First-principles data

Ba- and O-deficient BaZrO<sub>3</sub> perovskite (1 V_Ba and 1 V_O in 8 formula units), minimum-energy configuration among those tried, full stress relaxation, space group 38, pseudocubic axes a ≤ b ≤ c, no domain walls, at 0 K, fixed strain | DFT (LDA) (remark: the same calculation in r2SCAN+rVV10 missed its lab check) | mean static permittivity 36.3 | static permittivity along a 35.5 | static permittivity along b 35.5 | static permittivity along c 37.8
Lu-doped tetragonal (P42/nmc) HfO<sub>2</sub> with Lu on 6.25% of cation sites and compensating vacancies on 1.56% of O sites, ε<sub>xx</sub> = ε<sub>yy</sub> = -2% referred to the polar phase's (111) plane, this phase's own lowest-energy orientation, one SQS realization, Hf<sub>30</sub>Lu<sub>2</sub>O<sub>63</sub> | r2SCAN+rVV10 (remark: this method missed its lab check; the tetragonal cell is distorted, and is tetragonal only on average) | mean static permittivity (at fixed strain) 30.4 | static permittivity normal to the film (at fixed strain, with its fourfold axis at about 55° to the film's normal) 29.2 | lowest principal static permittivity (at fixed strain) 18.4 | middle principal static permittivity (at fixed strain) 34.3 | highest principal static permittivity (at fixed strain) 38.5
Tb-doped tetragonal (P42/nmc) HfO<sub>2</sub> with Tb on 6.25% of cation sites and compensating vacancies on 1.56% of O sites, zero pressure, one Hf<sub>30</sub>Tb<sub>2</sub>O<sub>63</sub> SQS | DFT-HSE06 (remark: the same calculation in r2SCAN+rVV10 missed its lab check; the tetragonal cell is distorted, and is tetragonal only on average; functionals disagree widely) | mean static permittivity (at fixed strain) 39.6 | lowest principal static permittivity (at fixed strain) 20.9 | middle principal static permittivity (at fixed strain) 40.2 | highest principal static permittivity (at fixed strain) 57.7
Pca2₁ ZrO<sub>2</sub> with Ge on 6.25% and Sn on 6.25% of the cation sites, zero pressure, one Zr<sub>28</sub>Ge<sub>2</sub>Sn<sub>2</sub>O<sub>64</sub> SQS | DFT-HSE06 (remark: the polar phase is strongly distorted) | mean static permittivity (at fixed strain) 30.4 | static permittivity along the long axis a (at fixed strain) 19.3 | static permittivity along b (at fixed strain) 30.5 | static permittivity along the polar axis c (at fixed strain) 41.6
monoclinic (P21/c) HfO2 with Y on 6.25% of the cation sites and Mo on 3.12% of the cation sites, stress-free, one quasi-random Hf29Y2MoO64 cell | DFT-PBEsol | mean static permittivity (at fixed strain) 19.1 | lowest principal static permittivity (at fixed strain) 15.4 | middle principal static permittivity (at fixed strain) 19.9 | highest principal static permittivity (at fixed strain) 22.2
Al,H-codoped polar orthorhombic ZrO<sub>2</sub> (Pca2₁) with Al on 3.12% of cation sites and H on 1.56% of anion sites, zero pressure, one Zr<sub>31</sub>AlO<sub>63</sub>H SQS | DFT (LDA) | mean static permittivity (at fixed strain) 24.5 | static permittivity along the long axis a (at fixed strain) 20.9 | static permittivity along b (at fixed strain) 26.5 | static permittivity along the polar axis c (at fixed strain) 26.0
polar orthorhombic (Pca21) Hf0.25Zr0.75O2 with Sr on 6.25% of the cation sites and compensating vacancies on 3.12% of the O sites, stress-free, one quasi-random Zr23Hf7Sr2O62 cell | DFT-PBEsol | mean static permittivity (at fixed strain) 25.7 | static permittivity along the long axis a (at fixed strain) 22.9 | static permittivity along b (at fixed strain) 26.4 | static permittivity along the polar axis c (at fixed strain) 27.9
Ba-doped Sr<sub>5</sub>Ti<sub>4</sub>O<sub>13</sub> (Ruddlesden-Popper phase, 4 Sr replaced per 2 formula units), lowest arrangement found, stress-free, space group Fmm2, the ideal Ruddlesden-Popper cell's axes a ≤ b, single domain at 0 K and fixed strain | r2SCAN+rVV10 with PBEsol's Born charges and ε∞ (remark: this method missed its lab check; functionals disagree on how polar it is; the cell is polar, so this may be a frozen ferroelectric's response) | mean static permittivity 164 | static permittivity along a 218 | static permittivity along b 218 | static permittivity along c 57.3
(Sc, Mo) co-doped monoclinic HfO<sub>2</sub> (P21/c) with 12.5% Sc and 6.25% Mo on the cation sites, zero pressure, one Hf<sub>26</sub>Sc<sub>4</sub>Mo<sub>2</sub>O<sub>64</sub> SQS | DFT-HSE06 | mean static permittivity (at fixed strain) 18.8 | lowest principal static permittivity (at fixed strain) 15.1 | middle principal static permittivity (at fixed strain) 19.4 | highest principal static permittivity (at fixed strain) 22.0
Si-doped tetragonal Hf<sub>0.75</sub>Zr<sub>0.25</sub>O<sub>2</sub> (P42/nmc) with 6.25% of the cation sites substituted, zero pressure, one Hf<sub>23</sub>Zr<sub>7</sub>Si<sub>2</sub>O<sub>64</sub> SQS | DFT (LDA) (remark: the same calculation in r2SCAN+rVV10 missed its lab check; the tetragonal cell is distorted, and is tetragonal only on average; the cell is held, and may deform if free) | mean static permittivity (at fixed strain) 38.6 | lowest principal static permittivity (at fixed strain) 20.2 | middle principal static permittivity (at fixed strain) 40.0 | highest principal static permittivity (at fixed strain) 55.7
perovskite BaZrO3 with 1 Mg for Zr and 1 O vacancy in 8 formula units, lowest arrangement found, stress-free, space group Cm, pseudocubic axes a ≤ b ≤ c, single domain at 0 K and fixed strain | DFT (LDA) (remark: the same calculation in r2SCAN+rVV10 missed its lab check; functionals disagree on whether it's polar; the cell is polar, so this may be a frozen ferroelectric's response) | mean static permittivity 40.2 | static permittivity along a 37.2 | static permittivity along b 37.2 | static permittivity along c 46.0
Sn-doped monoclinic HfO<sub>2</sub> (P21/c) with 6.25% of cation sites substituted, ε<sub>xx</sub> = ε<sub>yy</sub> = 0% referred to the polar phase's (001) plane, this phase's own lowest-energy orientation, one SQS realization, Hf<sub>30</sub>Sn<sub>2</sub>O<sub>64</sub> | DFT-r2SCAN (remark: not checked against measurements) | mean static permittivity (at fixed strain) 17.6 | static permittivity normal to the film (at fixed strain, with its long axis along the film's normal and its twofold axis in the film's plane) 14.9 | mean optical permittivity 4.57 | lowest principal static permittivity (at fixed strain) 14.5 | middle principal static permittivity (at fixed strain) 19.0 | highest principal static permittivity (at fixed strain) 19.4
(001)-oriented BaTiO<sub>3</sub>/BaSnO<sub>3</sub> perovskite superlattice, 3 and 1 cation planes in turn, stress-free, space group Amm2, pseudocubic axes a ≤ b, single domain at 0 K and fixed strain | DFT (LDA) (remark: the same calculation in r2SCAN+rVV10 missed its lab check; the cell is polar, so this may be a frozen ferroelectric's response; its symmetry isn't settled) | mean static permittivity 41.3 | static permittivity normal to the layers 51.3 | static permittivity along a 36.3 | static permittivity along b 36.3 | static permittivity along c 51.3
Sr-substituted polar orthorhombic ZrO<sub>2</sub> with Sr on 3.12% of cation sites, having compensating vacancies on 1.56% and uncompensated vacancies on 3.12% of its O sites, zero pressure, one Zr<sub>31</sub>SrO<sub>61</sub> SQS | DFT-PBEsol (remark: not checked against measurements) | mean static permittivity (at fixed strain) 27.5 | mean optical permittivity 5.96 | static permittivity along the long axis a (at fixed strain) 23.1 | static permittivity along b (at fixed strain) 28.4 | static permittivity along the polar axis c (at fixed strain) 31.0
halite-structure MgO with 4 Y and 2 vacancies on the Mg sublattice per 16 formula units, lowest-energy configuration found, zero stress, space group C2, pseudocubic axes a ≤ b ≤ c, single-domain response at 0 K and constant strain | r2SCAN+rVV10 with PBEsol's Born charges and ε∞ (remark: this method missed its lab check; r2SCAN+rVV10 misses the rise in permittivity seen in real (Be,Mg)O films) | mean static permittivity 24.1 | static permittivity along a 11.1 | static permittivity along b 30.6 | static permittivity along c 30.6
polar orthorhombic (Pca21) Hf0.75Zr0.25O2 with Gd on 6.25% of the cation sites and compensating vacancies on 1.56% of the O sites, stress-free, one quasi-random Hf23Zr7Gd2O63 cell | DFT (LDA) | mean static permittivity (at fixed strain) 22.1 | static permittivity along the long axis a (at fixed strain) 19.5 | static permittivity along b (at fixed strain) 23.8 | static permittivity along the polar axis c (at fixed strain) 23.1
Na-doped tetragonal (P42/nmc) Hf<sub>0.5</sub>Zr<sub>0.5</sub>O<sub>2</sub> with Na on 6.25% of cation sites and compensating vacancies on 4.69% of O sites, zero pressure, one Hf<sub>15</sub>Zr<sub>15</sub>Na<sub>2</sub>O<sub>61</sub> SQS | DFT (LDA) (remark: the same calculation in r2SCAN+rVV10 missed its lab check; the tetragonal cell is distorted, and is tetragonal only on average; linear only in small fields) | mean static permittivity (at fixed strain) 28.6 | lowest principal static permittivity (at fixed strain) 26.1 | middle principal static permittivity (at fixed strain) 28.5 | highest principal static permittivity (at fixed strain) 31.0
m-HfO<sub>2</sub> (space group P21/c) with substitutional La at 12.5% of cation sites and F at 6.25% of anion sites, zero pressure, one Hf<sub>28</sub>La<sub>4</sub>O<sub>60</sub>F<sub>4</sub> SQS | DFT-HSE06 | mean static permittivity (at fixed strain) 18.5 | lowest principal static permittivity (at fixed strain) 16.5 | middle principal static permittivity (at fixed strain) 18.1 | highest principal static permittivity (at fixed strain) 20.8
Pca2₁ ZrO<sub>2</sub> with Y on 6.25% and V on 6.25% of the cation sites, zero pressure, one Zr<sub>28</sub>Y<sub>2</sub>V<sub>2</sub>O<sub>64</sub> SQS | DFT-PBEsol (remark: linear only in small fields) | mean static permittivity (at fixed strain) 34.5 | static permittivity along the long axis a (at fixed strain) 34.4 | static permittivity along b (at fixed strain) 31.7 | static permittivity along the polar axis c (at fixed strain) 37.4